(Y, Mo) co-doped monoclinic Hf0.5Zr0.5O2 (P21/c) with 12.5% Y and 6.25% Mo on the cation sites (fully relaxed, single Hf13Zr13Y4Mo2O64 SQS) was studied in r²SCAN+rVV10, where its Born effective charge Z* of Y (average) equals 4.00 e, its Born effective charge Z* of Hf (average) equals 5.25 e, its Born effective charge Z* of Zr (average) equals 5.28 e, its Born effective charge Z* of Mo (average) equals 6.36 e and its Born effective charge Z* of O (average) equals -2.59 e. polar orthorhombic (Pca21) Hf0.5Zr0.5O2 with Y on 6.25% of the cation sites and P on 6.25% of the cation sites (fully relaxed, single Hf14Zr14Y2P2O64 SQS) was studied in r²SCAN+rVV10, where its Born effective charge Z* of Y (average) equals 4.00 e, its Born effective charge Z* of Hf (average) equals 5.19 e, its Born effective charge Z* of Zr (average) equals 5.29 e, its Born effective charge Z* of P (average) equals 4.04 e and its Born effective charge Z* of O (average) equals -2.54 e. (Y, V) co-doped monoclinic Hf0.5Zr0.5O2 (P21/c) with 9.38% Y and 9.38% V on the cation sites (fully relaxed, single Hf13Zr13Y3V3O64 SQS) was studied in r²SCAN+rVV10, where its Born effective charge Z* of Y (average) equals 3.95 e, its Born effective charge Z* of Hf (average) equals 5.26 e, its Born effective charge Z* of Zr (average) equals 5.33 e, its Born effective charge Z* of V (average) equals 5.56 e and its Born effective charge Z* of O (average) equals -2.60 e.